Computed values

orthorhombic ZrNi5 (space group Cmmm, No. 65), uniaxially strained by +0.8% along [010]; PBEsol (remark: without LO-TO splitting); highest Γ-point phonon frequency: 264 1/cm
tetragonal TaRh2Ni (space group P4/mmm, No. 123); r²SCAN; ΔHf: -0.5 eV per atom
orthorhombic CrAg5 (space group Cmmm, No. 65); AM05; DOS within ~0.2 eV of EF: 0.358 states/eV per atom; spin polarization P close to the Fermi level: -10.80 %; highest spin moment of any atom: 3.800 μ_B
Ca4Ag3AuAs4 (space group Imm2); r²SCAN; volumetric mass density: 6.071 g/cm^3; average distance from each atom to its closest neighbor: 2.777 Å; lattice parameter along the a axis: 4.450 Å; lattice constant b: 15.67 Å; c-axis lattice parameter: 7.695 Å; average distance from the As site to its 3 nearest neighbors: 2.567 Å
cubic SrRuO3 (space group Pm-3m); WC; DOS within ~0.4 eV of EF: 0.478 states/eV per atom; spin polarization P close to the Fermi level: -0.31 %; highest spin moment of any atom: 1.021 μ_B; vs experiment: SrRuO3 (perovskite, Pnma): ordered moment = 1.4 μB (for Ru, neutron diffraction)
monoclinic AlSiTe (space group C2/m, No. 12); optPBE-vdW; average volume per atom: 28 Å³/atom
trigonal Hf2ReS3Te3 (space group P3m1, No. 156); r²SCAN; DOS within ~0.2 eV of EF: 0.384 states/eV per atom
monoclinic C3IN (space group P2_1/m, No. 11); r²SCAN+rVV10+SOC (remark: doubtful: it relaxed to a cell whose proportions differ from the given one's by over 8%); ΔHf: 0.7 eV per atom
rhombohedral ZrTe2 (space group R-3m, No. 166), at a pressure of 4.5 GPa; HSE06+D3(BJ); average volume per atom: 26 Å³/atom
β-Sn (space group I4_1/amd, No. 141), uniaxially strained by -3.6% along [100], zero transverse strain; HSE12s (remark: doubtful); strain energy: 9.557 meV atom⁻¹
rhombohedral NaLaO2 (space group R3m, No. 160); PET-MAD-S 1.6 (machine-learned potential); frequency of the lowest Γ-point optical mode (negative values denote imaginary frequencies): 28.93 1/cm
cubic IrPS (space group P2_13, No. 198), uniaxially strained by +3.6% along [001]; PBEsol; average volume per atom: 15 Å³/atom